With rev-vdW-DF2, we obtain for the splitting of surface-bound CH3OH into surface-bound CH3O and one hydrogen adatom on rhodium (211) precovered with methylcyclopentadienyl at an areal density of 1.7 nm⁻² (1.78 nm² cell) (remark: this method missed its lab check on clean surfaces' barriers; the layer has a lower arrangement that the search missed; the clean surface's cell may differ in width) a coverage-induced shift of the transition-state energy from its clean-surface value, both relative to the gas phase of 0.07 eV.